CoIrGe2 (cobalt iridium germanide) [Pmn2_1], -1% [010] uniaxial strain by r2SCAN meta-GGA → lowest zone-center optical phonon frequency (negative if imaginary) 76.14 cm-1